Computed values

Compound; Case; Functional; Remark; Favored charge state with the Fermi energy at the 4H-SiC VBM [e]; Defect charge state with the Fermi level at the conduction band edge of 4H-SiC [e]
Si on C's site near the interface of nitrided SiO2 on the polar faces of 4H-SiC; 3.1 Å into the 4H-SiC from interface 2, the C face, (000-1), of 4H-SiC against nitrided SiO2, at a site bonded to 4 Si; r²SCAN; "one site in one model; shallow levels aren't counted"; 1; -2